a TiN/AlGaSb₂ (110) stack was studied in r2SCAN with HSE06 band edges (remark: this method failed a lab check: a barrier's change between two contacts on one III–V crystal; this method failed a lab check: a barrier's change between two nitrides or other such compounds on Si or Ge), where its electron barrier height equals 0.580 eV and its hole barrier height equals 0.268 eV.
Within a dielectric-dependent hybrid with spin–orbit coupling, β-Al0.25Ga1.75O3/β-AlIn0.5Ga0.5O3 on β-Ga2O3(−201) (remark: this method failed a lab check: barrier for holes) is found to have a valence band offset (β-Al₀.₂₅Ga₁.₇₅O₃ relative to β-AlIn₀.₅Ga₀.₅O₃) of -0.251 eV.
SnS (100) covered by monoclinic MoO₂ (101̄) was studied in r2SCAN+rVV10 (remark: this method failed a lab check: work of separation), where its work of separation W_sep equals 0.330 J/m^2.
Within r2SCAN+rVV10, Lu₂WO₆ (001) covered by BaF₂ (110) is found to have a work of separation W_sep of 1.07 J/m^2, a minimum atom–atom distance between film and substrate of 1.99 Å and an interfacial dipole of -1.94 eV.
Within HSE06 with spin–orbit coupling, the ZnMgSe (Zn content 93.75%)/AlAs heterojunction on a (110) GaAs substrate is found to have a valence band offset (Zn₀.₉₃₇₅Mg₀.₀₆₂₅Se relative to AlAs) of -0.588 eV, a computed bandgap of Zn₀.₉₃₇₅Mg₀.₀₆₂₅Se of 2.37 eV and a computed bandgap of AlAs of 1.97 eV.
N₇NaSi₅ in P6₃mc, hexagonal was studied in r2SCAN, where its calculated density equals 3.46 g/cm³, its E_compound − E_competing phases equals 218 meV atom⁻¹ and its cohesive energy (E_coh) equals 5.49 eV/atom.
Mg3Pt on amorphous ZrO2 was studied in r2SCAN (remark: a learned potential made the glass), where its workfunction of the detached gate metal equals 3.36 eV.
Within r2SCAN, ZrTa2GaC2 in P63/mmc is found to have a G-modulus of 137 GPa and an E-modulus of 339 GPa.
Within r2SCAN+rVV10, SrO₂ (001) covered by SrO (100), coincidence cell 2 is found to have a work of separation W_sep of 0.456 J/m^2, a minimum atom–atom distance between film and substrate of 2.60 Å and an interfacial dipole of -0.388 eV.
Within r2SCAN+rVV10, InSe (0001) (P6₃/mmc) covered by CaSO₄ (100) is found to have a work of separation W_sep of 0.227 J/m^2, a minimum atom–atom distance between film and substrate of 3.14 Å and an interfacial dipole of 0.0396 eV.
a Ho (101̄1)/hexagonal Si₃N₄ (101̄0) Schottky contact was studied in r2SCAN+rVV10 with HSE06 band edges (remark: this method failed a lab check: a barrier's change between two metals on one substrate; 4f levels left out), where its electron barrier height equals 3.12 eV and its hole barrier height equals 2.67 eV.
Within r2SCAN+rVV10, Pnma ZrPtGe(001) on Fm-3m CaO(100), fit 2 is found to have a minimum atom–atom distance between film and substrate of 2.07 Å and an interfacial dipole of 2.68 eV.
AlIrRh₃Ti in P4/mmm, tetragonal was studied in r2SCAN, where its magnetization M equals 0.0 μB per atom.
Within r2SCAN+rVV10, BaSe (100) covered by NaI (100) is found to have a work of separation W_sep of 0.562 J/m^2, a minimum atom–atom distance between film and substrate of 3.03 Å and an interfacial dipole of 0.873 eV.
Within r2SCAN+rVV10, MgSe₂ (100) covered by KCl (100) is found to have a work of separation W_sep of 0.321 J/m^2, a minimum atom–atom distance between film and substrate of 3.16 Å and an interfacial dipole of -1.18 eV.
Within r2SCAN+rVV10, F-43m CdTe(110) on P42/nmc HgI2(001) is found to have a work of separation W_sep of 0.201 J/m^2, a minimum atom–atom distance between film and substrate of 3.49 Å and an interfacial dipole of 0.107 eV.